Computed values

[DFT (LDA)] wurtzite GaN doped with 25% Sb on the cation sites, unstressed single-domain crystal, disorder represented by a single Ga36Sb12N48 quasirandom cell (remark: the same calculation in r2SCAN+rVV10 missed its lab check; the gap is narrow, which makes responses unsure; functionals disagree widely): piezoelectric constant d33 = -2.5 pm/V, piezoelectric constant d33,f of a clamped film (along c) = -1.30 pm/V
[r2SCAN-D4//ωB97X-D3(BJ)] gas-phase reaction e + FeBr2(CO)4 → FeBr(CO)4 + Br⁺ + 2e (remark: not checked against measurements; the double hybrid and the other functionals disagree): thermochemical threshold energy at 0 K = 13.75 eV
[DFT-r2SCAN] Cl in the core of the Σ13 (431)[-111] STGB in FCC Cu, areal solute density 1.02 atoms/nm² (remark: this method missed its lab check): segregation energy from its most stable site in bulk Cu (negative if bound) (most stable site) = -1.25 eV
[ωB97M-V//ωB97X-D3(BJ)] entrance-channel complex of the gas-phase In(CH3)3 + Zn(C2H5)2 → In(C2H5)(CH3)2 + Zn(C2H5)(CH3) exchange reaction, spin singlet (remark: not checked against measurements): enthalpy at 298 K relative to the separated reactants = -29.0 kJ/mol
[scalar-relativistic r2SCAN] isolated Ne⁰–Te⁰ atom pair, spin-polarized (unrestricted), lowest state found: net number of unpaired spins (1.8 Å apart) = 0.00, net number of unpaired spins (2 Å apart) = 0.00, net number of unpaired spins (2.2 Å apart) = 2, net number of unpaired spins (2.4 Å apart) = 2, net number of unpaired spins (2.6 Å apart) = 2, net number of unpaired spins (2.8 Å apart) = 2
[B3LYP-D4/C-PCM with 12 explicit outer waters] [BiF(OH)(H2O)3]⁺ dissolved in water, square pyramidal, singlet: mean bond length from Bi to F = 2.273 Å, mean bond length from Bi to hydroxide = 2.146 Å, mean bond length from Bi to water = 2.442 Å, number of hydrogen bonds donated to the outer waters = 7, number of hydrogen bonds accepted from the outer waters = 4
[HSE06 on r2SCAN geometries] amorphous In-Ga-Zn oxide (In:Ga:Zn = 3:1:1), O atom (bonded to 3 In; 2.95 Å from the defect) at interstitial H (charge -1; as H on metal; nearest metals In at 1.7 Å, In at 2.1 Å, In at 3.1 Å, In at 3.5 Å and Ga at 4.0 Å) (remark: such values missed their lab check; a learned potential made the glass; usually not the lowest form at this charge; includes a lasting rearrangement of the glass; the sign means little, as η is near 1): quadrupole coupling C_Q of ¹⁷O = -4.75 MHz
[DFT-r2SCAN] MAX-phase V2GeC, r2SCAN lattice parameters and atomic positions: product ρλ of resistivity and mean free path (constant mean free path, along a) = 11.6 ×10⁻¹⁶ Ω m², product ρλ of resistivity and mean free path (constant mean free path, along c) = 11.1 ×10⁻¹⁶ Ω m², product ρλ of resistivity and mean free path (constant mean free path, from the conductivity's mean over directions) = 11.4 ×10⁻¹⁶ Ω m²